Calculated properties

1. Ga₆S₆Te₂Se (C2/m): HSE06+D3(BJ) (remark: doubtful: it includes the strain energy of another functional's geometry) energy of mixing from Ga2S2Te and Ga2S2Se in the R-3m structure 13.87 meV/atom